Computed values

RPBE//rev-vdW-DF2 predicts that MoO2N* dissociation to MoO2* and N* on β-Mo2N(001) (Mo/N termination) has a forward activation barrier from the adsorbed reactant of 0.94 eV.
harmonic transition-state theory on r²SCAN+rVV10//rev-vdW-DF2 predicts that the reaction CH3OH* → CH3O* + H* on Ni(111) (remark: the same calculation in rev-vdW-DF2 missed its lab check on barriers) has a log10(k1/s⁻¹), forward step, T = 200 °C of 5.8, a log10(k1/s⁻¹), forward step, T = 300 °C of 7.1, a log10(k1/s⁻¹), forward step, T = 400 °C of 8.0, a 300 °C reverse rate constant per site at unit coverages, log10(k/s⁻¹) of 0.1 and a log10 of the reaction probability per gas-surface collision at 300 °C of -2.7.
HSE06-D3(BJ)//r²SCAN+rVV10 predicts that the reaction H* + H* → H2(g) (recombinative desorption; both atoms leave one Ge atom) with both atoms from the first of two neighbouring top atoms that aren't dimerised (GeH-H and GeH-H) on H-passivated Ge(001)-(2×1) (2.56 nm² surface cell) (remark: not checked against measurements) has a reaction energy including product desorption of 0.95 eV and a ΔE(ads. products), pre-desorption reaction energy of 1.00 eV.
LAK + Boltzmann transport with a constant mean free path predicts that NiSi2 (Fm-3m) (r2SCAN structure) (remark: the same calculation in r2SCAN missed its lab check; the mean Hall coefficient's sign depends on the scattering that is assumed) has a normal Hall coefficient at 295 K (low field, negative for n-type conduction) of -0.719 ×10⁻¹⁰ m³/C.
r²SCAN+rVV10 predicts that the band of the bend of GeH bonded to Ge and two Si (2 modes per cell) at the reacting site after the step Si2H6(g) → Si2H5* + H* (at two bonded surface atoms (bare Ge and bare Ge)) on Si(110) with adsorbed H covering the rest of the surface (cell area 1.3 nm²) (remark: the product may have lower forms) has a harmonic freq. (intensity-weighted avg.) of 579 cm^-1 and a harmonic frequency with H replaced by D of 414 cm^-1.
ωB97M-V//ωB97X-D3(BJ) predicts that gaseous Ru(O)H2 (name: dihydridooxoruthenium) has a proportion of Ru 4d character in the extra electron's orbital in the optimised anion structure of 81 %, a proportion of Ru 5s character in the extra electron's orbital in the optimised anion structure of 12 % and an RMS radius of the excess-electron orbital in the relaxed anion of 1.3 Å.
one-shot HSE06 on r²SCAN+rVV10 orbitals and geometries predicts that a (10-10)-cut slab of B4 (wurtzite, P63mc) AlN with 6 cationic layers and vacuum on both sides (2×1 surface unit cell, area 31 Å², NH3 adsorbed on both sides, 2 on each) (remark: this method missed its lab check; sensitive to the arrangement of H; the k-mesh can miss a band edge) has a mean bulk-based ionization potential (IP) of the top and bottom surfaces of 6.51 eV.
optB88-vdW//r²SCAN+rVV10 gives the reaction O-[C4H12NSi]* + Ru(acac)3 → O-Ru(acac)2* + [C4H12NSi]acac (Ru(acac)3 = tris(acetylacetonato)ruthenium) at a full inhibitor layer of bis(dimethylamino)dimethylsilane (bound by SiMe2(NMe2)2 + H* → SiC4H12N* + C2H7N; 2.1 per nm²) on non-crystalline SiO2 with 4.1 surface OH groups per square nanometer (1.45 nm² supercell) (remark: not checked against measurements; one patch of a glass that a learned potential made; the slab has a lower form) a final-state energy with products adsorbed, relative to reactants at infinite separation of 1.70 eV and a reaction energy including product desorption, relative to the separated reactants of 2.12 eV.